Simulation summary

HSE06+D3 run on monoclinic Zr₂TiSn₂Se₁₀ (C2/m) finished: V/N = 25.7 Å^3/atom
DFT (PBEsol) run on monoclinic La₈AgSn₂(100) (C2/m), thickness t = 9.4 Å finished: N(E) within ~0.2 eV of EF = 1.130 states/eV per atom
r2SCAN meta-GGA run on orthorhombic Ba₂CuGa₇ (C222), Zn-for-Ga substitution (Zn_{Ga}) (site 1 of 5), 1 out of 21 finished: a-axis lattice constant = 6.357 Å, b-axis length = 6.360 Å, unit-cell edge length c = 10.77 Å, mean dopant–neighbour distance over the 4 closest atoms = 2.568 Å, atomic volume change ΔΩ/Ω0 = 0.011 %
r2SCAN meta-GGA run on rhombohedral NiF₃(112̄0) (R3̄), thickness t = 9.6 Å finished: ionization potential (IP) = 8.84 eV
DFT (PBEsol) run on tetragonal RuCo₄Al₅(110) (P4/mmm), thickness t = 8.1 Å finished: N(E) within ~0.2 eV of EF = 0.863 states/eV per atom
WC run on SrSeO3 (P21/m), (001) surface, 6.2 Å film finished: ionization potential (IP) = 5.37 eV
DFT (PBEsol) run on rhombohedral LaYBiTe (R3m), neutral Y vacancy (V_{Y}), 52-atom simulation cell finished: N(E) within ~0.4 eV of EF = 0.395 states/eV per atom
HSE06 hybrid DFT run on hexagonal Pd₆SnSb₂ (P6̄2m), neutral Sb on the Pd site (Sb_{Pd}) (12-fold site), supercell size: 27 atoms, reference: pure elements (remark: doubtful: it includes the strain energy of another functional's geometry) finished: defect formation energy = 2.96 eV
HSE06 hybrid DFT run on cubic BeZn₃S₄ (P4̄3m) finished: ρ = 3.758 g/cc, nearest-neighbor distance averaged over all atoms = 2.217 Å, a-axis lattice constant = 5.281 Å, mean bond length at the S site for 4-fold coordination = 2.290 Å
r2SCAN meta-GGA run on La3IrIn3Sn2 (P31m), neutral Ir-on-In antisite, 27-atom cell finished: N(E) within ~0.4 eV of EF = 0.401 states/eV per atom
HSE06 hybrid DFT run on Na3InP2O8 (C2/m), Sn substituting for P, 1 in 8 finished: theoretical widest gap in the density of states around EF = 2.489 eV, theoretical energy gap between occupied and unoccupied states = 2.346 eV, total magnetic moment per cell = 1 μ_B, highest spin magnetic moment among all atomic sites = 0.796 μ_B
r2SCAN meta-GGA run on tetragonal Hf₃CN₂ (P4/mmm), neutral N vacancy (V_{N}) (site 3 of 3), supercell size: 48 atoms, reference: pure elements (remark: doubtful) finished: defect formation energy = 3.86 eV
r2SCAN+rVV10 run on hexagonal Ti₂Ir₃Rh₃ (P6̄m2), neutral Ir on the Rh site (Ir_{Rh}), 24-atom simulation cell finished: N(E) within ~0.4 eV of EF = 0.745 states/eV per atom
HSE06 hybrid DFT run on Sc2Pd5Al (Pbam), Co substituting for Pd (next to 2 Al, 7 Pd and 4 Sc), 1 in 20 (remark: doubtful: it includes the strain energy of another functional's geometry) finished: energy of substitution = 1.83 eV
PET-OMat-S (machine-learned potential) run on monoclinic ordered CuAlSe₁.₅Te₀.₅ (C2), Br-for-Se substitution (Br_{Se}) (site 2 of 2), 1 out of 12 finished: energy of substitution = 0.97 eV
DFT (PBEsol) run on orthorhombic ZrGe(010) (Cmcm), thickness t = 20.1 Å finished: theoretical energy gap = 0.00 eV [lab value: bulk ZrGe (Pnma): band gap = 0 eV (metallic, no gap)]